Task: estimate the r2SCAN+rVV10 on a learned potential's paths result for barium hopping between interstitial positions in Ba5Sb3F (I4/mcm) (ion charge: 2, path: the easiest that leads in all three directions).
Answer: activation energy for migration in all three dimensions 0.22 eV

Q: What does r2SCAN on a learned potential's paths give for oxygen vacancy diffusion in ordered In1.5Ga0.5O3 (R-3) (ion charge: -2, path: the easiest that leads in all three directions) (remark: The barrier in all three directions came out 0.08 eV below that of the easiest path, which can't be so. The two calculations differ in their size corrections or in the hops that they took to DFT, and both are that unsure)?
A: The activation energy for migration in all three dimensions is 0.81 eV.

Task: estimate the r2SCAN on a learned potential's paths result for Lu migration by the vacancy mechanism in Lu6Ge4O17 (P2/c) (charge: 3, path: the easiest that leads in all three directions).
Answer: activation energy for migration in all three dimensions 1.88 eV